Calculated properties

the aqueous conversion of [Y(NH3)(H2O)7]³⁺ (square antiprismatic, singlet) to [Y(NH3)(H2O)8]³⁺ (tricapped trigonal prismatic, singlet), balanced by liquid water / PBE0-D3(BJ)/SMD//B3LYP-D4 with no outer waters (remark: not checked against measurements) / standard Gibbs energy difference (products − reactants) at 25 °C: 22.3 kJ mol⁻¹
the aqueous conversion of [In(C2O4)3]³⁻ (distorted octahedral, singlet, ligand bound by 6 carboxyl O) to [In(C2O4)3(H2O)]³⁻ (capped trigonal prismatic, singlet, ligand bound by 6 carboxyl O), balanced by liquid water; ligand, in any protonation state: oxalate / LC-ωPBE-D3(BJ)/SMD//B3LYP-D4 with no outer waters (remark: not checked against measurements) / standard Gibbs energy difference (products − reactants) at 25 °C: 28.4 kJ mol⁻¹
aqueous conversion of [Ce(C2O4)(H2O)6]⁺ (square antiprismatic, doublet, ligand bound by 2 carboxyl O) to [Ce(C2O4)(H2O)7]⁺ (capped square antiprismatic, doublet, ligand bound by 2 carboxyl O), balanced by liquid water; ligand, in any protonation state: oxalate / ωB97M-V/SMD//B3LYP-D4 with 12 explicit outer waters and a learned potential's vibrations (remark: not checked against measurements; unsure by about 10 kJ/mol) / standard Gibbs energy difference (products − reactants) at 25 °C: 41.0 kJ mol⁻¹
the aqueous conversion of [ZrCl2(OH)3(H2O)]⁻ (octahedral, singlet) to [ZrCl2(OH)3]⁻ (trigonal bipyramidal, singlet), balanced by liquid water / ωB97M-V/SMD//B3LYP-D4 with no outer waters (remark: not checked against measurements) / standard Gibbs energy difference (products − reactants) at 25 °C: 17.2 kJ mol⁻¹
the aqueous conversion of [HfCl2(OH)2(H2O)2] (distorted octahedral, singlet) to [HfCl2(OH)2(H2O)3] (capped octahedral, singlet), balanced by liquid water / ωB97M-V/SMD//B3LYP-D4 with no outer waters (remark: not checked against measurements) / standard Gibbs energy difference (products − reactants) at 25 °C: 26.2 kJ mol⁻¹
aqueous conversion of [BiCl4(H2O)2]⁻ (octahedral, singlet) to [BiCl4]⁻ (seesaw, singlet), reaction balanced with liquid water / PBE0-D3(BJ)/SMD//B3LYP-D4 with no outer waters (remark: not checked against measurements) / standard Gibbs energy difference (products − reactants) at 25 °C: -9.3 kJ mol⁻¹
aqueous conversion of [In(C9H6NO)(H2O)4]²⁺ (octahedral, singlet, ligand bound by 1 phenolic O and 1 ring N) to [In(C9H6NO)(H2O)5]²⁺ (pentagonal bipyramidal, singlet, ligand bound by 1 phenolic O and 1 ring N), balanced by liquid water; ligand, in any protonation state: 8-hydroxyquinolinate / ωB97M-V/SMD//B3LYP-D4 with 12 explicit outer waters and a learned potential's vibrations (remark: not checked against measurements; unsure by about 10 kJ/mol) / standard Gibbs energy difference (products − reactants) at 25 °C: 34.0 kJ mol⁻¹
aqueous conversion of [La(C2H3O2)(H2O)8]²⁺ (tricapped trigonal prismatic, singlet, ligand bound by 1 carboxyl O) to [La(C2H3O2)(H2O)7]²⁺ (tricapped trigonal prismatic, singlet, ligand bound by 2 carboxyl O), balanced by liquid water; ligand, in any protonation state: acetate / r2SCAN-D4/SMD//B3LYP-D4 with no outer waters (remark: not checked against measurements) / standard Gibbs energy difference (products − reactants) at 25 °C: -3.6 kJ mol⁻¹
the aqueous conversion of [YCl(H2O)7]²⁺ (dodecahedral, singlet) to [YCl(H2O)6]²⁺ (capped octahedral, singlet), balanced by liquid water / LC-ωPBE-D3(BJ)/SMD//B3LYP-D4 with no outer waters (remark: not checked against measurements) / standard Gibbs energy difference (products − reactants) at 25 °C: 4.4 kJ mol⁻¹
the aqueous conversion of [Co(C2H3O2)(H2O)5]²⁺ (octahedral, singlet, ligand bound by 1 carboxyl O) to [Co(C2H3O2)(H2O)4]²⁺ (octahedral, singlet, ligand bound by 2 carboxyl O), balanced by liquid water; ligand, in any protonation state: acetate / r2SCAN-D4/SMD//B3LYP-D4 with no outer waters (remark: not checked against measurements) / standard Gibbs energy difference (products − reactants) at 25 °C: 11.7 kJ mol⁻¹
the aqueous conversion of [Fe(C3H7NO2)(OH)(H2O)4]²⁺ (octahedral, sextet, ligand bound by 1 carboxyl O, protonated at amine N) to [Fe(C3H7NO2)(OH)(H2O)3]²⁺ (octahedral, sextet, ligand bound by 2 carboxyl O, protonated at amine N), balanced by liquid water; ligand, in any protonation state: β-alaninate / r2SCAN-D4/SMD//B3LYP-D4 with no outer waters (remark: not checked against measurements) / standard Gibbs energy difference (products − reactants) at 25 °C: 0.7 kJ mol⁻¹
the aqueous conversion of [Cu(C4H2O4)(H2O)3] (square pyramidal, doublet, ligand bound by 2 carboxyl O) to [Cu(C4H2O4)(H2O)5] (octahedral, doublet, ligand bound by 1 carboxyl O), balanced by liquid water; ligand, in any protonation state: maleate / PBE0-D3(BJ)/SMD//B3LYP-D4 with no outer waters (remark: not checked against measurements) / standard Gibbs energy difference (products − reactants) at 25 °C: 20.0 kJ mol⁻¹
aqueous conversion of [RuF(H2O)5]³⁺ (octahedral, triplet) to [RuF(H2O)5]³⁺ (octahedral, singlet) / r2SCAN-D4/SMD//B3LYP-D4 with no outer waters (remark: not checked against measurements) / standard Gibbs energy difference (products − reactants) at 25 °C: 80.8 kJ mol⁻¹
the aqueous conversion of [Fe(C2H3N3)(H2O)5]³⁺ (octahedral, sextet, ligand bound by 1 ring N, protonated at ring N) to [Fe(C2H4N3)(OH)(H2O)4]³⁺ (octahedral, sextet, ligand bound by 1 ring N, protonated at ring N ×2), balanced by liquid water; ligand, in any protonation state: 1,2,4-triazole / LC-ωPBE-D3(BJ)/SMD//B3LYP-D4 with no outer waters (remark: not checked against measurements) / standard Gibbs energy difference (products − reactants) at 25 °C: 3.4 kJ mol⁻¹
the aqueous conversion of [Ta(HCO3)(OH)4(H2O)] (distorted octahedral, singlet, ligand bound by 1 O, protonated at O) to [Ta(CO3)(OH)3(H2O)2] (pentagonal bipyramidal, singlet, ligand bound by 2 O), balanced by liquid water; ligand, in any protonation state: carbonate / LC-ωPBE-D3(BJ)/SMD//B3LYP-D4 with no outer waters (remark: not checked against measurements) / standard Gibbs energy difference (products − reactants) at 25 °C: 8.4 kJ mol⁻¹
aqueous conversion of [B(C6H4O2)(OH)2]⁻ (tetrahedral, singlet, ligand bound by 2 phenolic O) to [B(C6H5O2)(OH)3]⁻ (tetrahedral, singlet, ligand bound by 1 phenolic O, protonated at phenolic O), balanced by liquid water; ligand, in any protonation state: catecholate / r2SCAN-D4/SMD//B3LYP-D4 with no outer waters (remark: not checked against measurements) / standard Gibbs energy difference (products − reactants) at 25 °C: 27.7 kJ mol⁻¹
the aqueous conversion of [Pb(C2H4NO2)(H2O)3]⁺ (roughly square pyramidal, singlet, ligand bound by 1 amine N and 1 carboxyl O) to [Pb(C2H4NO2)(H2O)]⁺ (trigonal pyramidal, singlet, ligand bound by 1 amine N and 1 carboxyl O), balanced by liquid water; ligand, in any protonation state: glycinate / LC-ωPBE-D3(BJ)/SMD//B3LYP-D4 with no outer waters (remark: not checked against measurements) / standard Gibbs energy difference (products − reactants) at 25 °C: -13.6 kJ mol⁻¹
aqueous conversion of [SnF2(OH)]⁻ (trigonal pyramidal, singlet) to [SnF2(OH)(H2O)]⁻ (seesaw, singlet), reaction balanced with liquid water / ωB97M-V/SMD//B3LYP-D4 with 12 explicit outer waters and a learned potential's vibrations (remark: not checked against measurements; unsure by about 10 kJ/mol) / standard Gibbs energy difference (products − reactants) at 25 °C: 16.0 kJ mol⁻¹
aqueous conversion of [Nb(C4H4O6)(OH)3(H2O)] (distorted octahedral, singlet, ligand bound by 1 alcohol O and 1 carboxyl O, protonated at alcohol O and carboxyl O) to [NbO(C4H5O6)(OH)2(H2O)] (octahedral, singlet, ligand bound by 1 alcohol O and 1 carboxyl O, protonated at alcohol O and carboxyl O ×2), balanced by liquid water; ligand, in any protonation state: L-tartrate / ωB97M-V/SMD//B3LYP-D4 with no outer waters (remark: not checked against measurements) / standard Gibbs energy difference (products − reactants) at 25 °C: 14.7 kJ mol⁻¹
aqueous conversion of [Zr(C2H3O2)(OH)(H2O)6]²⁺ (dodecahedral, singlet, ligand bound by 1 carboxyl O) to [Zr(C2H3O2)(OH)(H2O)4]²⁺ (pentagonal bipyramidal, singlet, ligand bound by 2 carboxyl O), balanced by liquid water; ligand, in any protonation state: acetate / ωB97M-V/SMD//B3LYP-D4 with no outer waters (remark: not checked against measurements) / standard Gibbs energy difference (products − reactants) at 25 °C: -21.2 kJ mol⁻¹
aqueous conversion of [Ru(NH3)(OH)4(H2O)] (octahedral, triplet) to [Ru(NH3)(OH)4] (trigonal bipyramidal, singlet), reaction balanced with liquid water / r2SCAN-D4/SMD//B3LYP-D4 with no outer waters (remark: not checked against measurements) / standard Gibbs energy difference (products − reactants) at 25 °C: 8.8 kJ mol⁻¹
aqueous conversion of [Ru(C2O4)(H2O)4] (octahedral, singlet, ligand bound by 2 carboxyl O) to [Ru(C2O4)(H2O)5] (octahedral, singlet, ligand bound by 1 carboxyl O), balanced by liquid water; ligand, in any protonation state: oxalate / PBE0-D3(BJ)/SMD//B3LYP-D4 with no outer waters (remark: not checked against measurements) / standard Gibbs energy difference (products − reactants) at 25 °C: 32.2 kJ mol⁻¹
aqueous conversion of [Hf(C3H2O4)(OH)2(H2O)3] (distorted pentagonal bipyramidal, singlet, ligand bound by 2 carboxyl O) to [Hf(C3H3O4)(OH)3(H2O)2] (octahedral, singlet, ligand bound by 1 carboxyl O, protonated at carboxyl O), balanced by liquid water; ligand, in any protonation state: malonate / LC-ωPBE-D3(BJ)/SMD//B3LYP-D4 with no outer waters (remark: not checked against measurements) / standard Gibbs energy difference (products − reactants) at 25 °C: 13.0 kJ mol⁻¹
the aqueous conversion of [Te(C3H2O4)(OH)5]⁻ (octahedral, singlet, ligand bound by 1 carboxyl O) to [TeO(C3H2O4)(OH)3]⁻ (octahedral, singlet, ligand bound by 2 carboxyl O), balanced by liquid water; ligand, in any protonation state: malonate / PBE0-D3(BJ)/SMD//B3LYP-D4 with no outer waters (remark: not checked against measurements) / standard Gibbs energy difference (products − reactants) at 25 °C: 9.2 kJ mol⁻¹